We ran PBE on a sheet of ReMoO6 (remark: doubtful) and found that its electron work function is 6.1 eV.
We ran PET-OMat-S (machine-learned potential) on Si2AlMo2N5 in R3m and found that its heat of formation is -0.5 eV per atom.
We ran MACE-MPA-0 (machine-learned potential) on orthorhombic TaNbO₄ in Pmmm (pressurized to 3 GPa) and found that its average volume per atom is 12 A^3/atom.
When orthorhombic FeBi in Cmcm is calculated with PBE (remark: not the ground state), the total magnetic moment per atom is 0.0 μ_B/atom.
We ran LDA on rhombohedral Ti₅RuAlC₃ in R3m (+2% [0001] uniaxial strain) and found that its mean transverse strain ε_trans is -0.425 %.
We ran HSEsol on rhombohedral HfZr₄O₁₀ in R3̄m (pressurized to 20 GPa) and found that its calculated direct gap Eg,dir is 5.548 eV.
We ran MACE-MPA-0 (machine-learned potential) on tetragonal Ta₃TiVC₅ in I4mm and found that its Hill shear modulus is 214.3 GPa, its Hill-averaged Young's modulus is 528.8 GPa, its C11 is 610.7 GPa, its C12 is 241.9 GPa, its C13 is 146.4 GPa and its C33 is 690.9 GPa.
When fluorite-type nickel disilicide (+1.5% [001] uniaxial strain) is calculated with PBEsol, the mean density of states in a window of roughly ±0.2 eV centred on EF is 0.299 states/eV per atom, the ⟨vF⟩ is 6.625 10⁵ m/s, the strain energy is 0.573 meV per atom and the uniaxial stress (tension positive) is 1.234 GPa.
When orthorhombic In₂Al₂PBi₃ in Pmm2 (-2.4% equibiaxial strain in (010)) is calculated with PBEsol, the longest center-to-vertex distance in the Bi coordination polyhedron is 2.855 Å and the strain component in the direction normal to (010) is 2.060 %.
Experimentally, unstrained La2Si2O7 (phase not stated) has a refractive index of 1.762 (at 589 nm, greatest principal value). We ran r2SCAN on monoclinic La₂Si₂O₇ (lanthanum disilicate) in P2₁/m (+1.5% equibiaxial strain in (001)) and found that its lowest q = 0 optical phonon frequency ν_opt (minus sign if imaginary) is 56.45 cm^-1, its average high-frequency dielectric constant is 3.131 and its orientationally averaged refractive index in the long-wavelength limit is 1.769.
When monoclinic Zn₂GaAl₃O₈ in Cm (-2% [001] uniaxial strain) is calculated with PBE (remark: doubtful), the reciprocal of the direction-averaged inverse hole effective mass is 1.503 m0.
When Al3PAsSb in Cm is calculated with PBEsol (remark: doubtful), the reciprocal of the direction-averaged inverse hole effective mass is 0.401 m0.
We ran PBEsol on a nanosheet of BiSbSe₂Te (+4% uniaxial strain along the shortest lattice vector) and found that its strain energy is 7.952 meV per atom and its 2D uniaxial stress σ (positive in tension) is 2.103 N/m.
We ran PBEsol on tetragonal Li₂CdSiTe₄ in I4̄ and found that its calculated energy band gap is 1.6 eV.
We ran rev-vdW-DF2 on hexagonal GaNbSe₂Te₂ in P6̄m2 and found that its mean density of states in a window of roughly ±0.2 eV centred on EF is 1.131 states/eV per atom.
When ZrTaSi in Ima2 is calculated with r2SCAN, the mean density of states in a window of roughly ±0.2 eV centred on EF is 0.512 states/eV per atom.